Computed values

the gas-phase dissociative electron attachment e⁻ + MoO2Cl(OMe) → MoO2Cl + OCH3⁻ / CCSD(T)//ωB97X-D3(BJ) (remark: not checked against measurements; some of this molecule's thresholds have a large triples correction) / thermodynamic energy threshold E_thr at 0 K: 2.70 eV
the gas-phase dissociative electron attachment e⁻ + Si(SiCl3) → Si + SiCl3⁻ / PBE0-D3(BJ)//ωB97X-D3(BJ) (remark: not checked against measurements) / thermodynamic energy threshold E_thr at 0 K: 0.01 eV
gas-phase ion-pair formation e⁻ + ZnHEt → ZnH⁻ + C2H5⁺ + e⁻ / ωB97M-V//ωB97X-D3(BJ) (remark: not checked against measurements) / thermodynamic energy threshold E_thr at 0 K: 10.03 eV
gas-phase ion-pair formation e⁻ + Mo(PMe3) → Mo⁻ + PMe3⁺ + e⁻ / PBE0-D3(BJ)//ωB97X-D3(BJ) (remark: not checked against measurements; a ground state's spin is unsure) / thermodynamic energy threshold E_thr at 0 K: 7.73 eV
the gas-phase dissociative electron attachment e⁻ + dmae → CH2NMe2⁻ + HCHO, parent molecule: 2-dimethylaminoethoxyl radical / r2SCAN-D4//ωB97X-D3(BJ) (remark: not checked against measurements) / thermodynamic energy threshold E_thr at 0 K: 0.85 eV
gas-phase ion-pair formation e⁻ + NbEtCl4 → NbEtCl3⁺ + Cl⁻ + e⁻ / ωB97M-V//ωB97X-D3(BJ) (remark: not checked against measurements) / thermodynamic energy threshold E_thr at 0 K: 6.83 eV
gas-phase electron-impact dissociative ionization MnBr + e⁻ → Mn⁺ + Br + 2e⁻ / r2SCAN-D4//ωB97X-D3(BJ) (remark: not checked against measurements; includes a large, rough spin-orbit shift) / thermodynamic energy threshold E_thr at 0 K: 10.49 eV
the gas-phase ion-pair formation e⁻ + Cu(OH)(Me-amd) → Cu(OH)⁻ + Me-amd⁺ (rearranged) + e⁻, Me-amd: N,N'-dimethylacetamidinato / r2SCAN-D4//ωB97X-D3(BJ) (remark: not checked against measurements) / thermodynamic energy threshold E_thr at 0 K: 10.05 eV